Simulation summary

DFT-PBEsol run on hexagonal Zr2N2Te (P63/mmc, #194), -2% biaxial strain in the (0001) plane finished: average volume per atom = 15.9 Å³/atom